Calculated properties

1. a-SiN:H with 20 at.% H (Si₄₄N₆₂H₂₆ model), one Kr atom: PBE0-D3(BJ) on r2SCAN+rVV10 geometries (remark: not checked against measurements; the glass is a bond-switching model) solution energy at the most stable site (relative to the free gas, negative if bound, median of 5 cells) 0.37 eV